First-principles data

| Crystal | Space group | Case | Method | Formation energy E$_f$ [eV] |
|---|---|---|---|---|
| Zn$_2$MgO$_3$ | Pm, No. 6 | neutral vacancy on the magnesium sublattice (site 2 of 2), 24-atom supercell, elemental reference states | r²SCAN | 8.54 |